Q: What does Boltzmann equation in r²SCAN+rVV10 give for K3VO4 (Pnma) (temperature: 300)?
A: The ⟨Γ/ω⟩ (phonon BTE, r2SCAN, 300 K) is 11.37 %.

Task: estimate the r²SCAN, from the optical spectrum result for Cd2B9N9 (P2/m) (wavelength: 633, thickness: 10).
Answer: Drude plasma energy ħω_p 4.22 eV

Task: estimate the hybrid DFT (HSE06) result for Cu4MgNb2Te8 (C2).
Answer: computed E$_g$ 1.39 eV

Q: What does DFT (r2SCAN) give for Ba3SnS (Cmcm)?
A: The total magnetic moment per atom is 0.00 Bohr magnetons per atom.

Task: estimate the r²SCAN+rVV10, for the best-conducting or the mean polarisation result for La$_2$Ba$_3$Ge$_2$S$_4$ (R$\bar{3}$m) (remark: above a zero of ε1 at 1.18 eV that is too damped to count).
Answer: lowest plasmon energy for the most conductive or the average polarisation 11.90 eV

Q: What does DFT-PBEsol give for Nb$_{12}$Ta$_6$Bi$_4$O$_{13}$ (P4/mmm)?
A: The total magnetic moment per atom is 0.00 Bohr magnetons per atom.

Q: What does DFT (r2SCAN) give for Ti$_3$Sc$_2$O$_9$ (C2/c)?
A: The total magnetic moment per atom is 0.00 Bohr magnetons per atom.

Q: What does r²SCAN+rVV10 give for Pr$_{10}$K$_{12}$Se$_3$S$_{20}$ (P2) (remark: 4f moments left out)?
A: The total magnetic moment per atom is 0.00 Bohr magnetons per atom.

Q: What does DFT (r2SCAN) give for W$_6$BaO$_{12}$ (R$\bar{3}$) (temperature: 300, grain: 50)?
A: The lattice thermal conductivity along [001] at 300 K obtained by solving the BTE with r2SCAN force constants is 5.49 W/m-K and the ratio of polycrystalline to single-crystal lattice thermal conductivity for 50 nm grains at 300 K in r2SCAN is 51 %.

Q: What does DFT (r2SCAN) give for Fe$_3$Re$_2$Si$_8$ (I4$_1$/a)?
A: The formation energy from the elements is -0.25 eV/atom.

Task: estimate the DFT (r2SCAN) result for RuHfP$_8$ (P$\bar{3}$1c).
Answer: cell volume per atom 16.6 Å³ per atom

Task: estimate the DFT (r2SCAN) result for In$_{13}$CuTl$_{12}$Se$_{26}$ (R3).
Answer: formation energy from the elements -0.63 eV/atom

Task: estimate the DFT (r2SCAN) result for orthorhombic-II zirconia.
Answer: computed Kane energy E$_P$ of the lowest direct interband transition 0.00 eV

Q: What does DFT (r2SCAN) give for WSi$_2$ (tungsten disilicide) (Fddd)?
A: The rigidity modulus is 193 GPa and the elastic modulus (E) is 455 GPa.
In the lab, WSi2 (I4/mmm) shows a shear modulus of 204 GPa and a Young's modulus of 468 GPa.

Q: What does r²SCAN+rVV10 give for Bi$_3$In$_4$ (Cmcm)?
A: The cell volume per atom is 29.3 Å³ per atom.

Task: estimate the hybrid DFT (HSE06) result for BeLu$_6$I$_{12}$ (R$\bar{3}$).
Answer: computed minimum direct band gap 1.33 eV

Task: estimate the DFT (r2SCAN) result for rock-salt VC (Fm-3m).
Answer: total magnetic moment per atom 0.00 Bohr magnetons per atom

Q: What does DFT (r2SCAN) give for the (11$\bar{2}$0) facet of ZnAu$_4$Sr (P$\bar{6}$m2)?
A: The work function Φ is 4.21 eV.

Q: What does r²SCAN+U give for FeCuPrBaO$_5$ (P4mm) (remark: 4f moments left out)?
A: The total magnetic moment per atom is 0.00 Bohr magnetons per atom.

Task: estimate the DFT (r2SCAN) result for a Ga2 N2 Yb1(10-11) slab (P6<sub>3</sub>/mmc).
Answer: work function Φ 3.03 eV

Q: What does r²SCAN+rVV10 give for BeZn$_2$Se$_3$ (Imm2) (temperature: 300)?
A: The lattice thermal conductivity along [001] at 300 K obtained by solving the BTE with r2SCAN force constants is 16.77 W/m-K.

Q: What does r²SCAN, from the optical spectrum give for Mg4Cu4Sn3Ge (P-43m)?
A: The Drude plasma energy ħω_p is 6.57 eV.

Q: What does r²SCAN+rVV10 give for Sb$_2$Se (P$\bar{3}$m1)?
A: The formation energy from the elements is -0.14 eV/atom.

Task: estimate the DFT (r2SCAN) result for PbTi$_2$Hf$_3$B$_8$ (P$\bar{6}$m2).
Answer: smallest principal value of the phonon-limited resistivity tensor at 300 K 9.10 uOhm cm, electrical resistivity anisotropy ratio (max/min) 2.08, r2SCAN electron-phonon resistivity at 77 K in the Ziman approximation 1.20 uOhm cm, phonon-limited temperature coefficient of resistivity α (r2SCAN, 300 K) 0.445 % per K, τ$_{Drude}$ (300 K, r2SCAN) 32.3 fs and plasma energy ħω_p (r2SCAN) 3.71 eV

Q: What does DFT (r2SCAN) give for Al$_3$TlTe$_5$ (R32)?
A: The total magnetic moment per atom is 0.00 Bohr magnetons per atom.

Q: What does DFT (r2SCAN) give for Re$_2$CrCa$_2$O$_{12}$ (P2$_1$)?
A: The cell volume per atom is 16.9 Å³ per atom.

Task: estimate the Boltzmann equation in r²SCAN+U result for MnNiMgF$_6$ (P2$_1$/c).
Answer: proportion of κ$_{lat}$ due to intermode phonon tunnelling at 300 K (Boltzmann transport, r²SCAN+U) 12.77 % and mean phonon Γ/ω at 300 K (r2SCAN+U BTE) 1.86 %

Task: estimate the r²SCAN, for the best-conducting or the mean polarisation result for AlCo$_2$Si (Fm$\bar{3}$m) (remark: above a zero of ε1 at 1.44 eV that is too damped to count).
Answer: lowest plasmon energy for the most conductive or the average polarisation 22.81 eV

Q: What does hybrid DFT (HSE06) give for BeLi$_2$S$_2$ (I$\bar{4}$2d)?
A: The cell volume per atom is 15.6 Å³ per atom.

Q: What does hybrid DFT (HSE06) give for HgGe$_4$Si$_3$O$_{12}$ (P6$_3$)?
A: The computed E$_g$ is 4.77 eV.

Task: estimate the G0W0 with spin-orbit coupling result for AlZnSbTe (R3m).
Answer: computed E$_g$ 2.06 eV

Task: estimate the Boltzmann transport with scattering in proportion to the density of states (r²SCAN's bands fitted to HSE06's, with spin-orbit coupling) result for Hf$_2$NiS$_4$ (Cm).
Answer: n-type Seebeck coefficient S (n = 10²⁰ cm⁻³, T = 300 K, scattering rate ∝ DOS) -162 μV K⁻¹ and thermoelectric power for 10²⁰ holes/cm³ at 300 K in the DOS scattering model 65 μV K⁻¹